Crystal	Space group	Theory	Result
NaNO	P21/c	r2SCAN	mean Bader basin volume (Na) 8.3 Å³; mean Bader basin volume (N) 11.5 Å³; mean Bader basin volume (O) 14.9 Å³
Cu2SrF8	I422	r²SCAN shifted to the HSE06 gap	onset of direct absorption at 1 per μm 4.12 eV; calculated onset above band gap 0.15 eV; onset of direct absorption at 10 per μm 4.24 eV; direct absorption at 589 nm 0.00 per μm; efficiency of an ideal solar cell 0.5 μm thick by direct absorption 0.0 %
InPt2Mg6	Immm	r2SCAN	interband ε2 (0.5 eV) 135; interband ε2 (0.75 eV) 59; interband ε2 (1 eV) 49; interband ε2 (1.25 eV) 36; interband ε2 (1.5 eV) 28; interband ε2 (2 eV) 15
Ra2InTaO6	Fm-3m	r2SCAN	volume 14.8 Å³ per atom
BiBaLiS3	P21/m	r²SCAN+rVV10 shifted to the HSE06 gap	refractive index at long wavelengths 2.64; electronic permittivity 6.96; refractive index at 589 nm 2.88; birefringence at long wavelengths 0.117; birefringence at 589 nm 0.166; onset of direct absorption at 1 per μm 2.65 eV
Pd2MgY2	P4/mbm	r2SCAN	interband ε2 (0.5 eV) 78; interband ε2 (0.75 eV) 51; interband ε2 (1 eV) 45; interband ε2 (1.25 eV) 27; interband ε2 (1.5 eV) 18; interband ε2 (2 eV) 12
Ga3RuMg2	P63/mmc	r2SCAN	mean Bader basin volume (Mg) 6.4 Å³; mean Bader basin volume (Ru) 26.6 Å³; mean Bader basin volume (Ga) 19.9 Å³
C22H10O4	P-1	r²SCAN+rVV10	electrons per atom (filled shells, C 2p) 2.7; band centre from the valence band top (filled shells, C 2p) -4.54 eV; electrons per atom (filled shells, H 1s) 0.7; band centre from the valence band top (filled shells, H 1s) -5.23 eV; electrons per atom (filled shells, O 2p) 4.6; band centre from the valence band top (filled shells, O 2p) -2.90 eV
TiNbNi2	P4/mmm	r2SCAN	wavelength (dip in reflectance) 520 nm; reflectance (dip in reflectance) 45 %
GdIrGe2	Immm	r2SCAN	mean Bader basin volume (Gd) 17.2 Å³; mean Bader basin volume (Ir) 22.7 Å³; mean Bader basin volume (Ge) 18.4 Å³
Pd2YCaSi4	Amm2	r2SCAN	absorption of a small sphere in water (400 to 700 nm) 19 μm²/μm³; absorption of a small sphere in water (700 to 1350 nm) 8.6 μm²/μm³
LiNa3I4	Cmmm	r²SCAN+rVV10 shifted to the HSE06 gap	onset of direct absorption at 1 per μm 4.88 eV; calculated onset above band gap 0.02 eV; onset of direct absorption at 10 per μm 5.70 eV; direct absorption at 589 nm 0.00 per μm; efficiency of an ideal solar cell 0.5 μm thick by direct absorption 0.0 %
Ga4Au5	I4/m	r2SCAN	mean Bader basin volume (Au) 23.2 Å³; mean Bader basin volume (Ga) 17.1 Å³
W2Ru5Ir	I4/mmm	r2SCAN	mean Bader basin volume (W) 13.0 Å³; mean Bader basin volume (Ru) 14.2 Å³; mean Bader basin volume (Ir) 16.3 Å³
AlInSr	Ima2	r2SCAN	colour CIELAB (L*) 83; colour CIELAB (a*) -3; colour CIELAB (b*) 0.00; colour CIELAB (C*) 3
VSnNaCl6	P-31c	r²SCAN+U+rVV10	volume 24.9 Å³ per atom
Ga3Ba3Ge2	Cmcm	r2SCAN	states at the Fermi level 0.27 per eV per atom
Ir2NiBa	R3m	r2SCAN	plasma frequency 3.34 eV; rms Fermi velocity 3.77 ×10⁵ m/s; resistivity times mean free path 21.1 ×10⁻¹⁶ Ω m²; lowest plasma frequency 0.71 eV; highest plasma frequency 4.06 eV; resistivity times mean free path along best axis 14.2 ×10⁻¹⁶ Ω m²
NiAg2CaF6	Pmmn	r²SCAN+U	electron effective mass 0.55 electron masses
SnAg2	I4/mmm	r2SCAN	mean Bader basin volume (Ag) 19.1 Å³; mean Bader basin volume (Sn) 21.6 Å³
RbCmS4	P4/nbm	HSE06	calculated least direct gap 2.61 eV; calculated band gap with spin-orbit coupling 2.06 eV
RbYSi2O6	C2/c	r2SCAN	volume 13.6 Å³ per atom
Pb2SBr2	Cmcm	r²SCAN+rVV10 shifted to the HSE06 gap	refractive index at 589 nm (along a) 2.74; refractive index at 589 nm (along b) 2.71; refractive index at 589 nm (along c) 2.70
RbPCl4	C2/m	r²SCAN+rVV10	calculated least direct gap 3.54 eV